| formula | symmetry | functional | mixing energy relative to AlN and AlAs in the P63mc structure [meV atom⁻¹] |
|---|---|---|---|
| Al6AsN5 | P31m, trigonal | DFT-LDA | 158.2 |